Simulation summary

reaction Ru(Me-amd)2(CO)2* → Ru(Me-amd)2(CO)* + CO* on Ru(10-15) precovered with 5.9 CO per nm², 1.69 nm² cell, Me-amd: N,N'-dimethylacetamidinate by rev-vdW-DF2 (remark: the saddle has no imaginary mode on a rigid slab) => r(Ru···C) of the scissile bond in the transition structure 2.83 Å, net Bader charge of the adsorbate at the transition state -0.69 e, ΔZPE‡ (forward) -0.03 eV